{"compound": "pristine Co(0001) surface", "system": "reaction Ti(NMe2)3* → Ti(NMe2)2* + NMe2* (further dissociation; following Ti(NMe2)4 → Ti(NMe2)3* + NMe2*; the grafted Ti is bonded to three Co of the surface), surface supercell of 0.84 nm²", "method": "r²SCAN+rVV10", "remark": "not checked against measurements", "energy of the products relative to the reactants [eV]": 1.09, "ΔE_r to the product at the lowest-energy site found [eV]": 0.71}
{"compound": "amorphous Ga-Zn mixed oxide with a molar Ga-to-Zn ratio of 1:2", "system": "Zn atom (bonded to 4 O at 1.94 to 2.13 Å), defect-free quenched configuration #7", "method": "r²SCAN with semicore states", "remark": "such values missed their lab check; a learned potential made the glass", "C_Q (e²qQ/h) of ⁶⁷Zn [MHz]": 33.9}
{"compound": "bare cubic TaN(100), distorted", "system": "surface Ta atom (bonded to 4 N, and to O and C of the adsorbate; 0.5 Å below the adsorbate-free surface's top heavy atom; one of 2 alike) beside intact adsorbed CO2, coverage 0.65 per nm²", "method": "r²SCAN on r²SCAN+rVV10 geometries", "remark": "the thin slab distorts; the surface is metastable, as it has a lower form; a bond of the surface opens", "Bader atomic charge q(Ta) in the electronic ground state [e]": 1.85, "Bader charge of Ta with the core hole (hole charge included) [e]": 1.34}
{"compound": "(OH + H)/AlN(10-10) (one Al-OH bond per top Al, one N-H bond per top N)", "system": "Hf atom (bonded to 4 N, and to O of the surface) of intact adsorbed Hf(NMe2)4, θ = 1.08 nm⁻²", "method": "r²SCAN ΔSCF on r²SCAN+rVV10 geometries", "remark": "its lab check passed, but had no case like this; the surface is metastable, as it has a lower form; its calibration, in a metal, may not carry over; at best metastable, as a reacted form is lower; less sure for a transition metal in a compound", "BE(Hf 4f7/2) relative to E_vac of the surface prior to adsorption (single-line experimental calibration) [eV]": 19.45}
{"compound": "W", "space_group": "Im-3m", "system": "Ta migration by the vacancy mechanism, path: the lowest for long-range travel, on W's site, paired with a vacancy of W", "method": "PBEsol", "remark": "this method missed its lab check", "lowest principal component of the activation elastic dipole tensor, transition state minus the orientation average of the ground state (positive if the crystal expands) [eV]": -4.9, "intermediate principal value of the saddle-point elastic dipole tensor relative to the orientation-averaged ground state (positive = expansive) [eV]": 4.1, "highest principal value of the activation elastic dipole tensor (saddle point minus orientation-averaged ground state, positive for expansion) [eV]": 4.9}
{"compound": "the reaction CH3CH2I* → C2H5* + I* on Ru(0001) precovered with 1.9 (MeCp) per nm²", "system": "1.59 nm² cell", "method": "optB88-vdW//rev-vdW-DF2", "remark": "the same calculation in rev-vdW-DF2 missed its lab check on clean surfaces' barriers; the clean surface's cell may differ in width; further bonds break past the saddle", "difference in gas-referenced transition-state energy between the covered and clean surfaces (covered − clean) [eV]": 0.17}
{"compound": "Ni(CH2CHCH2)2* → Ni(CH2CHCH2)(CH2CCH2)* + H* on Ni-precovered, Si-terminated NiSi2(111) (15.6 Ni/nm²)", "system": "A = 1.15 nm²", "method": "rev-vdW-DF2", "remark": "this method missed its lab check on clean surfaces' barriers; an adsorbed state may be short-lived", "intrinsic activation energy of the surface step, from the adsorbed reactant [eV]": 0.87}
{"compound": "an interstitial N2 molecule in amorphous Ga-Zn oxide (Ga:Zn = 5:1)", "system": "Fermi level at the conduction band minimum, against N2 gas", "method": "DD-PBE0", "remark": "a learned potential made the glass; not checked against measurements; without dispersion", "std. dev. of E_form over sites bordering voids at charge 0 [eV]": 0.35}